Calculated properties

## Mo(110) with half a monolayer of O adsorbed at three-fold hollows in a (2×1) pattern, surface Mo atom (bonded to O and 10 Mo, and to N of the adsorbate; 1.1 Å below the adsorbate-free surface's top heavy atom; one of 2 alike) beside intact adsorbed NH2, 0.89 nm⁻² coverage
r2SCAN on r2SCAN+rVV10 geometries results
Bader charge of Mo (ground state): 0.60 e
Bader charge of Mo (with the core hole, counting its charge): 0.14 e